DFT results

Ga2SSe2 (Cm) | DFT (LDA) (remark: doubtful: it includes the strain energy of another functional's geometry) | ΔH_f -0.59 eV atom⁻¹
NbO4V (Pmma) | r2SCAN+D3(BJ) | ΔH_f -2.63 eV atom⁻¹